- La2Co3I (P-3m1, No. 164), double counting: fixed, kelvin: 600: PBEsol+DMFT at 600 K with a fixed double counting, paramagnetic energy gap from paramagnetic DMFT 0.0 eV, DFT+DMFT mass enhancement factor 1.9, γ_DMFT per f.u. 54.8 mJ/(mol K²), largest screened local moment along one axis from paramagnetic DMFT 1.0 μB, max. local √⟨m_z²⟩ (DMFT) 1.65 μB
- Sb2O3 (C2/m, No. 12): HSE06 calculated smallest direct band-gap energy E_g,dir 4.01 eV [measured: Sb2O3 (orthorhombic, Pccn): optical gap 3.3 eV]
- Zr3Ni2PtGa3 (P-62m): r²SCAN enthalpy of formation -0.79 eV/atom
- TlSe-type InGaTe2, compare: elements: RPBE volume V from the Hammer–Hansen–Nørskov functional (RPBE) 33.65 Å^3/atom, RPBE enthalpy of formation ΔH_f at 0 K -0.311 eV/atom
- FePd2Cu (I4/mmm, No. 139): r²SCAN average volume per atom 13.5 Å^3/atom
- Li11Be2N5 (R3m, No. 160): r²SCAN average volume per atom 9.1 Å^3/atom
- K2CuPdCl6 (Pc): r2SCAN+rVV10 enthalpy of formation -1.39 eV/atom
- BeCN2 (Cm, No. 8): r2SCAN+rVV10 density 2.23 g/cm3, decomposition energy ΔE_d (compound minus competing phases) 26 meV atom⁻¹, cohesive energy E_c 5.84 eV/atom
- anti-Th3P4-type Gd4Bi3: r2SCAN+rVV10 density 9.99 g/cm3, cohesive energy E_c 4.51 eV/atom
- NaBiS2 (C2/c, No. 15): HSE06+D3 enthalpy of formation -0.86 eV/atom
- La2CoGeO6 (P21/c, No. 14): r²SCAN density 7.05 g/cm3, cohesive energy E_c 6.07 eV/atom
- Mg2ScAlO5 (P63mc): PBE enthalpy of formation -2.97 eV/atom